RbWF6 [P-1, #2] by r2SCAN+U → opposite-spin valence band edge below the VBM 3.78 eV, CBM offset between the two spin channels 0.48 eV
SrCaNiF6 [P-31c, #163] by r2SCAN+U → opposite-spin valence band edge below the VBM 0.16 eV, CBM offset between the two spin channels 0.43 eV
KCeSiS4 [P21, #4] by r2SCAN+rVV10 → opposite-spin valence band edge below the VBM 1.49 eV, CBM offset between the two spin channels 0.71 eV
NaMnMoF6 [P-31c, #163] by r2SCAN+U → opposite-spin valence band edge below the VBM 3.09 eV, CBM offset between the two spin channels 0.53 eV
La3PuO6 [R-3] by r2SCAN+U → opposite-spin valence band edge below the VBM 3.10 eV, CBM offset between the two spin channels 0.14 eV
TlCuPuBr5 [C2/c, #15] by r2SCAN+U → opposite-spin valence band edge below the VBM 0.05 eV, CBM offset between the two spin channels 1.71 eV
Cr2S3 [P-3, #147] by r²SCAN → opposite-spin valence band edge below the VBM 0.05 eV, CBM offset between the two spin channels 0.50 eV
AgB2O4 [I-42d] by r²SCAN → opposite-spin valence band edge below the VBM 0.24 eV, CBM offset between the two spin channels 0.02 eV
MnZrV2O6 [P1, #1] by r2SCAN+U → opposite-spin valence band edge below the VBM 0.82 eV, CBM offset between the two spin channels 0.98 eV
LaVF5 [C2/c, #15] by r2SCAN+U → opposite-spin valence band edge below the VBM 5.33 eV, CBM offset between the two spin channels 0.00 eV
C8H6EuNO8 [P-1, #2] by r2SCAN+rVV10 → opposite-spin valence band edge below the VBM 0.16 eV, CBM offset between the two spin channels 2.67 eV
Ca2(O2)F5 [Cmmm, #65] by r²SCAN → opposite-spin valence band edge below the VBM 0.07 eV, CBM offset between the two spin channels 0.97 eV
TiCrRuAl [F-43m, #216] by r²SCAN → opposite-spin valence band edge below the VBM 0.64 eV, CBM offset between the two spin channels 0.20 eV
double perovskite Ba2CdReO6 by r²SCAN → opposite-spin valence band edge below the VBM 2.48 eV, CBM offset between the two spin channels 0.26 eV
LiPuO2(PO4) [P-1] by r2SCAN+U → opposite-spin valence band edge below the VBM 0.05 eV, CBM offset between the two spin channels 0.33 eV
K2PbUBr8 [P2/m, #10] by r2SCAN+U → opposite-spin valence band edge below the VBM 0.06 eV, CBM offset between the two spin channels 1.11 eV
PbFeCr2F8 [P-1, #2] by r2SCAN+U → opposite-spin valence band edge below the VBM 2.32 eV, CBM offset between the two spin channels 0.15 eV
Cs3Zn2CoF9 [R-3m, #166] by r2SCAN+U → opposite-spin valence band edge below the VBM 0.76 eV, CBM offset between the two spin channels 0.32 eV
fresnoite-type Rb2V3O8 by r2SCAN+U → opposite-spin valence band edge below the VBM 2.03 eV, CBM offset between the two spin channels 0.04 eV
MnF3 [P321, #150] by r2SCAN+U → opposite-spin valence band edge below the VBM 2.41 eV, CBM offset between the two spin channels 2.65 eV
Cs2UBr2Cl4 [I4/mmm] by r2SCAN+U → opposite-spin valence band edge below the VBM 1.03 eV, CBM offset between the two spin channels 0.96 eV
Mg2In3TiS8 [R-3m, #166] by r²SCAN → opposite-spin valence band edge below the VBM 1.30 eV, CBM offset between the two spin channels 0.19 eV
CsRb2CrCl6 [P21/c, #14] by r2SCAN+U+rVV10 → opposite-spin valence band edge below the VBM 0.05 eV, CBM offset between the two spin channels 1.33 eV
EuAl2Se4 [Cccm] by r2SCAN+rVV10 → opposite-spin valence band edge below the VBM 2.25 eV, CBM offset between the two spin channels 0.26 eV